DFT results

Q: What does DFT (PBEsol) give for Co3Mn [Pm-3m] (+1% biaxial strain in the (001) plane) (remark: doubtful)?
A: The crystal density is 9.480 g cm⁻³, the average nearest-neighbor distance is 2.423 Å, the shortest bond length from Mn to its first coordination sphere is 2.423 Å, the maximum first-shell bond length around manganese is 2.446 Å and the perpendicular strain ε⊥ along the (001) normal is -0.931 %.

Experiment gives AlTaO4 (alumotantite, Pbcn) a density of 7.47 g/cm³.
Task: estimate the DFT (PBEsol) result for AlTaO4 (aluminium tantalate) [P-4m2].
Answer: crystal density 7.710 g cm⁻³, average nearest-neighbor distance 1.910 Å, cell parameter a 3.386 Å, unit-cell edge length c 5.108 Å and average Al-site bond length (4 nearest neighbors) 1.910 Å

Q: What does r2SCAN meta-GGA give for Lu3Sc5S [P-62m]?
A: The crystal density is 5.991 g cm⁻³, the average nearest-neighbor distance is 2.947 Å, the cell parameter a is 8.354 Å, the unit-cell edge length c is 3.585 Å and the average S-site bond length (11 nearest neighbors) is 3.051 Å.

Task: estimate the DFT (PBE) result for Sr2SbNbO6 [P4/mmm].
Answer: crystal density 5.486 g cm⁻³, average nearest-neighbor distance 2.220 Å, cell parameter a 4.190 Å, unit-cell edge length c 8.380 Å and average Sb-site bond length (6 nearest neighbors) 2.144 Å

Q: What does DFT (PBE) give for ordered Ta0.25Nb0.75Bi [Pmm2]?
A: The crystal density is 11.56 g cm⁻³, the average nearest-neighbor distance is 2.888 Å, the cell parameter a is 3.850 Å, the lattice constant b is 3.857 Å, the unit-cell edge length c is 12.53 Å and the average Bi-site bond length (6 nearest neighbors) is 2.894 Å.

Task: estimate the DFT (PBEsol) result for LiLaW2Se8 [I-4].
Answer: crystal density 6.019 g cm⁻³, average nearest-neighbor distance 2.440 Å, cell parameter a 6.385 Å, unit-cell edge length c 15.50 Å and average distance from the Se site to its first coordination shell 2.325 Å

Q: What does DFT (PBEsol) give for TaCo [P-6m2]?
A: The crystal density is 14.10 g cm⁻³, the average nearest-neighbor distance is 2.620 Å, the cell parameter a is 2.818 Å, the unit-cell edge length c is 4.107 Å and the average Ta-site bond length (6 nearest neighbors) is 2.620 Å.

Q: What does DFT (PBE) give for AuGaGeTe4 [Ama2]?
A: The crystal density is 6.203 g cm⁻³, the average nearest-neighbor distance is 2.686 Å, the cell parameter a is 8.647 Å, the lattice constant b is 8.650 Å and the unit-cell edge length c is 12.16 Å.

When HgTe (F-43m) is measured, the density is 8.17 g/cm³ and a = 6.44 Å (sphalerite).
Q: What does DFT (PBE) give for cubic mercuric telluride [F-43m]?
A: The crystal density is 7.389 g cm⁻³, the average nearest-neighbor distance is 2.883 Å, the cell parameter a is 6.657 Å and the average Hg-site bond length (4 nearest neighbors) is 2.883 Å.

In experiments on VO2 (P42/mnm), the density is 4.65 g/cm³ (C4 (rutile type)) and a = 4.54 Å (rutile, X-ray diffraction).
Task: estimate the DFT (PBE) result for vanadium dioxide(R).
Answer: crystal density 4.603 g cm⁻³, average nearest-neighbor distance 1.925 Å, cell parameter a 4.588 Å, unit-cell edge length c 2.843 Å and average V-site bond length (6 nearest neighbors) 1.932 Å

Q: What does DFT (PBEsol) give for Hf2MoN3 [I4/mmm]?
A: The crystal density is 12.52 g cm⁻³, the average nearest-neighbor distance is 2.163 Å, the cell parameter a is 3.132 Å, the unit-cell edge length c is 13.39 Å and the average Mo-site bond length (6 nearest neighbors) is 2.238 Å.

Q: What does DFT (PBEsol) give for NaCuNb2O6 [R3]?
A: The crystal density is 5.401 g cm⁻³, the average nearest-neighbor distance is 1.959 Å, the cell parameter a is 5.307 Å, the unit-cell edge length c is 13.93 Å and the average Cu-site bond length (6 nearest neighbors) is 2.393 Å.

Q: What does rev-vdW-DF2 give for MoSeTe [P-6m2]?
A: The crystal density is 7.341 g cm⁻³, the average nearest-neighbor distance is 2.639 Å, the cell parameter a is 3.416 Å, the unit-cell edge length c is 13.54 Å and the average Mo-site bond length (6 nearest neighbors) is 2.639 Å.

Task: estimate the DFT (PBEsol) result for ScGaO3 [Pm-3m].
Answer: crystal density 4.168 g cm⁻³, average nearest-neighbor distance 2.175 Å, cell parameter a 4.017 Å and average Ga-site bond length (12 nearest neighbors) 2.840 Å

Q: What does r2SCAN meta-GGA give for NaLaZr2O6 [Amm2]?
A: The crystal density is 5.197 g cm⁻³, the average nearest-neighbor distance is 2.134 Å, the cell parameter a is 8.313 Å, the lattice constant b is 5.779 Å, the unit-cell edge length c is 5.858 Å and the average Zr-site bond length (6 nearest neighbors) is 2.082 Å.

Task: estimate the DFT (PBEsol) result for CdBe5Sb4 [P-42m].
Answer: crystal density 5.200 g cm⁻³, average nearest-neighbor distance 2.496 Å, cell parameter a 6.092 Å, unit-cell edge length c 5.546 Å and average distance from the Be site to its first coordination shell 2.640 Å

Q: What does DFT (PBE) give for AgGaSSe [I212121]?
A: The crystal density is 4.994 g cm⁻³, the average nearest-neighbor distance is 2.428 Å, the cell parameter a is 5.824 Å, the lattice constant b is 5.995 Å, the unit-cell edge length c is 10.99 Å and the average Ag-site bond length (4 nearest neighbors) is 2.617 Å.

Q: What does DFT (PBEsol) give for Sb2Ga3N5 [R3m]?
A: The crystal density is 6.430 g cm⁻³, the average nearest-neighbor distance is 2.022 Å, the cell parameter a is 3.216 Å, the unit-cell edge length c is 45.20 Å and the average Sb-site bond length (4 nearest neighbors) is 2.274 Å.

Q: What does DFT (PBEsol) give for YSc2Ga3N6 [Cm]?
A: The crystal density is 5.895 g cm⁻³, the average nearest-neighbor distance is 2.080 Å, the cell parameter a is 16.27 Å, the lattice constant b is 3.177 Å, the unit-cell edge length c is 5.418 Å and the angle β between the conventional lattice vectors a and c is 108.3 degrees.

Task: estimate the DFT (PBE) result for ordered Na0.75Li0.25Br [P-43m].
Answer: crystal density 2.463 g cm⁻³, average nearest-neighbor distance 2.691 Å, cell parameter a 6.437 Å and average Br-site bond length (4 nearest neighbors) 2.792 Å

In experiments on Au (Fm-3m), the density is 19280 kg/m³ (bulk).
Task: estimate the DFT-LDA result for Au [Im-3m] (remark: doubtful).
Answer: crystal density 19.34 g cm⁻³, average nearest-neighbor distance 2.801 Å and average Au-site bond length (8 nearest neighbors) 2.801 Å

Q: What does DFT (PBE) give for ZrWO5 [I4mm]?
A: The crystal density is 4.268 g cm⁻³, the average nearest-neighbor distance is 1.878 Å, the cell parameter a is 5.328 Å, the unit-cell edge length c is 9.734 Å and the average Zr-site bond length (5 nearest neighbors) is 2.031 Å.

Q: What does DFT (PBEsol) give for HgNb2 [P63/mmc]?
A: The crystal density is 11.75 g cm⁻³, the average nearest-neighbor distance is 2.760 Å, the cell parameter a is 4.741 Å, the unit-cell edge length c is 5.610 Å and the average Hg-site bond length (11 nearest neighbors) is 2.934 Å.

Measurements on CuInSe2 (chalcopyrite, I-42d) find a density of 5.77 g/cm³.
Task: estimate the DFT (PBE) result for CuInSe2 (copper indium diselenide) [Pmn21].
Answer: crystal density 5.458 g cm⁻³ and average nearest-neighbor distance 2.489 Å